DFT results

(101)-oriented alpha-cristobalite SiO2 with 4.9 Q3 Si-OH surface sites per nm², band of the umbrella of CH3 bonded to N (mixed with the antisymmetric deformation of CH3 bonded to N; 6 modes per cell) at the reacting site after the step Hf-O-H* + Hf(NMe2)4 → Hf-O-Hf(NMe2)3* + HNMe2 (earlier: HfCl4 binds at O-H and loses Cl as HCl, then H2O replaces the grafted group's Cl with OH, releasing HCl (three times)), computational cell 1.6 nm² in area; r2SCAN+rVV10 (remark: such values missed their lab check in r2SCAN+rVV10; the product may have lower forms); intensity-weighted average harmonic wavenumber: 1446 cm-1; harmonic wavenumber with deuterium substituted for hydrogen: 1100 cm-1
quartz-type GeO2, Si on the Ge site next to Al on the Ge site, charge -1, C1 symmetry, local vibrational mode: the 4th highest of 11, shared by the defect's Al and Si, in a phonon gap; r²SCAN (remark: its lab check passed, but had no case like this); ω_harm: 713 cm-1; harmonic vibrational frequency with silicon-30 substituted for the defect's silicon-28 atom: 707 cm-1; harmonic LVM frequency with one ¹⁶O located 1.59 Å from the defect Si replaced by ¹⁸O: 704 cm-1
β-Si3N4(0001) with 6.0 NH2/nm² and 6.0 NH/nm², band of the free N-H stretch of hydrogen-bonded NH2 bonded to Si (the higher in wavenumber of 2 such; one mode per cell) at the reacting site before the step N-H* + N-Hf(NH2)3* → (N)2Hf(NH2)2* + NH3 (earlier: HfCl4 binds at N-H and loses Cl as HCl, then NH3 replaces the grafted group's Cl with NH2, releasing HCl (three times)), computational cell 1.5 nm² in area; r2SCAN+rVV10 (remark: such values missed their lab check in r2SCAN+rVV10); harmonic vibrational wavenumber ν̃: 3558 cm-1; harmonic wavenumber with deuterium substituted for hydrogen: 2609 cm-1
hexagonal La2O3 (space group P-3m1), Zr on La's site next to interstitial H, charge 0, C1 but nearly Cs symmetry, local vibrational mode: the 3rd highest of 5; r²SCAN (remark: the structure may be metastable in r2SCAN); ω_harm: 818 cm-1; ω_harm (70-site cell, 1 k-point): 806 cm-1; harmonic wavenumber with deuterium substituted for the hydrogen atom of the defect: 621 cm-1
OH/H-terminated Si(100)-(2×1) (one of each per dimer, all OH on the same side of the dimer row), band of the Si-O stretch of O bonded to Mo and Si (mixed with the Mo-O stretch of O bonded to Mo and Si; one mode per cell) at the reacting site after the step O-H* + MoO2Cl2 → O-MoO2Cl* + HCl, computational cell 1.2 nm² in area; rev-vdW-DF2 (remark: the product may have lower forms); harmonic vibrational wavenumber ν̃: 841 cm-1
hydroxylated bixbyite In2O3(111) surface with 3.4 bridging OH/nm², band of the symmetric Hf-Cl stretch of Cl bonded to Hf (mixed with the antisymmetric In-O stretch of OH bonded to three In; one mode per cell) at the reacting site after the step O-H* + HfCl4 → O-HfCl3* + HCl, computational cell 1.8 nm² in area; rev-vdW-DF2 (remark: such values missed their lab check in r2SCAN+rVV10; noisy force constants; the product may have lower forms; less sure, as it couples to atoms that were held); harmonic vibrational wavenumber ν̃: 323 cm-1
clean Mo(110), band of the symmetric C-H stretch of CH3 bonded to C (2 modes per cell) at the reacting site after the step Ru(dmbd)(CO)3 → Ru(dmbd)(CO)2* + CO* (dmbd = 2,3-dimethylbutadiene), computational cell 1.1 nm² in area; GGA-PBEsol (remark: such values missed their lab check in r2SCAN+rVV10; the product may have lower forms); intensity-weighted average harmonic wavenumber: 2938 cm-1
Ge(100)-(2×1), with one OH and one H on each dimer, and every OH on the same side of the row, band of the Hf-N stretch of N bonded to two C and Hf (mixed with the rock of CH3 bonded to N; symmetric N-C stretch of CH3 bonded to N; 2 modes per cell) at the reacting site after the step O-H* + Hf(NMe2)4 → O-Hf(NMe2)3* + HNMe2, 1.3 nm² cell; rev-vdW-DF2 (remark: the product may have lower forms); intensity-weighted average harmonic wavenumber: 506 cm-1
hydroxylated α-Al2O3(0001) (15.3 bridging OH/nm²), band of the bend of OH bonded to two Al (the highest in wavenumber of 3 such; 2 modes per cell) at the reacting site after the step O-H* + (O)2HfCl2* → (O)3HfCl* + HCl (earlier: HfCl4 binds at O-H and loses Cl as HCl, then the grafted group loses Cl as HCl to another O-H), computational cell 1.4 nm² in area; rev-vdW-DF2 (remark: such values missed their lab check in r2SCAN+rVV10; the product may have lower forms); intensity-weighted average harmonic wavenumber: 1032 cm-1
AlN, Ge on the Al site next to Be on the Al site, charge +1, C1 symmetry, local vibrational mode: the only one, in a phonon gap; PBEsol at r2SCAN's lattice (remark: its lab check passed, but had no case like this); ω_harm: 590 cm-1
Ru(0001), with a quarter layer of O in hcp hollows (2×2), band of the bend of CH bonded to two C and Ru (mixed with the C-C stretch of CH bonded to two C and Ru; the highest in wavenumber of 7 such; 2 modes per cell) at the reacting site after the step RuCp2 → Ru(C5H5)* + C5H5*, computational cell 1.0 nm² in area; r2SCAN+rVV10 (remark: such values missed their lab check in r2SCAN+rVV10; the product may have lower forms); intensity-weighted average harmonic wavenumber: 1435 cm-1; harmonic wavenumber with deuterium substituted for hydrogen: 1311 cm-1
amorphous InGaZnO4 surface carrying 6.9 × 10¹⁴ OH/cm², band of the bend of OH bonded to two Zn (mixed with the bend of OH bonded to Ga; the higher in wavenumber of 2 such; one mode per cell) at the reacting site before the step O-H* + O-AlMe2* → (O)2AlMe* + CH4 (earlier: AlMe3 monomer binds at O-H and loses Me as CH4), computational cell 1.2 nm² in area; rev-vdW-DF2 (remark: such values missed their lab check in r2SCAN+rVV10; one small patch, and a learned potential made the glass); harmonic vibrational wavenumber ν̃: 865 cm-1
hydroxylated m-HfO2(-111) with 2.3 terminal and 2.3 bridging OH groups per nm², band of the antisymmetric Hf-O stretch of O bonded to two Hf (one mode per cell) at the reacting site after the step O-H* + Hf(OMe)4 → O-Hf(OMe)3* + MeOH, computational cell 1.3 nm² in area; rev-vdW-DF2 (remark: such values missed their lab check in r2SCAN+rVV10; the product may have lower forms); harmonic vibrational wavenumber ν̃: 682 cm-1
AsGa, Ga antisite on the As site next to Be on the Ga site, charge -1, C3v symmetry, local vibrational mode: the 2nd highest of 2; r²SCAN (remark: may lie within the host's longitudinal optical band); ω_harm: 300 cm-1; ω_harm (64-site cell, 1 k-point): 294 cm-1
2H-MoS2 (space group #194), O on the S site, 2H polytype, at the measured lattice, charge 0, C3v symmetry, local vibrational mode: the highest of 3; GGA-PBEsol; ω_harm: 542 cm-1
baddeleyite (O2Zr), Ti on the Zr site next to N on the O site, charge +3, at a 3-fold site of O, C1 symmetry, local vibrational mode: the only one; HSE06 at r2SCAN's lattice (remark: its lab check passed, but had no case like this); ω_harm: 990 cm-1
GaN, N self-interstitial next to Ge on the Ga site, charge +1, C1 but nearly Cs symmetry, local vibrational mode: the 3rd highest of 4, mostly of atoms other than the defect's N; r²SCAN (remark: may lie within the host's longitudinal optical band); ω_harm: 773 cm-1; localised-mode wavenumber in the harmonic approximation for ¹⁵N rather than ¹⁴N on the defect's N site: 771 cm-1; harmonic frequency with ¹⁵N substituted for ¹⁴N at an N site 1.34 Å from the defect N atom: 754 cm-1